1. SiC in F-43m, Ga on Si's site at the C core of the 30° Shockley partial, Burgers vector 1/6⟨112⟩, line along ⟨110⟩, glide plane (111), core structure: glide set, with its core atoms paired along the line, one defect per 12.3 Å of line: r2SCAN shortest interatomic distance to Ga at the core in charge state -1 2.03 Å, Loewdin partial charge of the gallium atom at the dislocation core, for overall defect charge -1 0.52 e, distance r from the core center, most stable site, charge state -1 1.7 Å, excess Voronoi volume of its most stable site in the clean dislocation core, for charge state -1 10.6 %
2. cubic Ta in Im-3m, #229, Ga substituting for Ta at a ⟨100⟩ edge dislocation, Burgers vector ⟨100⟩, line along ⟨011⟩, glide plane (011), one defect per 9.3 Å of line: PBEsol distance between Ga and its closest neighboring atom in the bulk 2.85 Å, Löwdin atomic charge on Ga (bulk) -0.78 e